Within HISS, a near-interface N dangling bond with two N-Si back bonds in a nitrided-SiO₂/Si(001) stack (1.9 Å into the amorphous SiO2 from interface 2, total charge 0, reaction: N-H + H′2 → N-H′ + HH′) (remark: one path at one site in one model; the same calculation in HSE06 missed its lab check) is found to have an initial-state energy relative to the isolated neutral passivated site and gas-phase H₂ of 0.05 eV, a relative energy of the transition structure (zero: neutral passivated defect alone + gaseous H₂) of 3.86 eV and a ΔE of the final state (reference: passivated site alone at q = 0 and free H₂) of 0.05 eV.